Calculated properties

[VOF(OH)₃]2- in aqueous media, distorted square pyramidal, doublet by B3LYP-D4/C-PCM with no outer waters → bond length r(O-H) at the H bearing the most positive charge 0.968 Å, ZPE 114.8 kJ/mol, coordination number of V 5
[TaO(C₆H₅O₃)(OH)₃]− in water, distorted octahedral, singlet, ligand bound by 1 carbonyl O and 1 phenolic O; ligand, in any protonation state: maltolate by B3LYP-D4/C-PCM with no outer waters → bond length r(O-H) at the H bearing the most positive charge 0.968 Å, ZPE 374.3 kJ/mol, coordination number of Ta 6
[Hf(C₂O₄)₂(OH)₂(H₂O)]2- in aqueous media, pentagonal bipyramidal, singlet, ligand bound by 4 carboxyl O; ligand, in any protonation state: oxalate by B3LYP-D4/C-PCM with no outer waters → bond length r(O-H) at the H bearing the most positive charge 0.972 Å, ZPE 262.6 kJ/mol, coordination number of Hf 7
aqueous [V(C2H5NO2)(OH)(H2O)4]²⁺, octahedral, triplet, ligand bound by 1 carboxyl O, protonated at amine N; ligand, in any protonation state: glycinate by B3LYP-D4/C-PCM with no outer waters → bond length r(O-H) at the H bearing the most positive charge 0.972 Å, ZPE 515.3 kJ/mol, coordination number of V 6
aqueous-phase [Hf(C₆H₄O₂)₂(H₂O)₃], distorted pentagonal bipyramidal, singlet, ligand bound by 4 phenolic O; ligand, in any protonation state: catecholate by B3LYP-D4/C-PCM with no outer waters → bond length r(O-H) at the H bearing the most positive charge 0.972 Å, ZPE 647.0 kJ/mol, coordination number of Hf 7
aqueous-phase [WF₃(OH)(H₂O)₂], S = 1 state in an octahedral environment by B3LYP-D4/C-PCM with no outer waters → bond length r(O-H) at the H bearing the most positive charge 0.973 Å, ZPE 179.4 kJ/mol, coordination number of W 6
aqueous-phase [SnCl₂(H₂O)], trigonal-pyramidal shape, multiplicity 1 by B3LYP-D4/C-PCM with no outer waters → bond length r(O-H) at the H bearing the most positive charge 0.974 Å, ZPE 68.2 kJ/mol, coordination number of Sn 3
[VO(H₂PO₄)(H₃PO₄)(OH)(H₂O)₂]⁺ cation in water, distorted octahedral, singlet, ligand bound by 2 phosphoryl O, protonated at phosphoryl O ×5; ligand, in any protonation state: phosphate by B3LYP-D4/C-PCM with no outer waters → bond length r(O-H) at the H bearing the most positive charge 0.975 Å, ZPE 409.2 kJ/mol, coordination number of V 6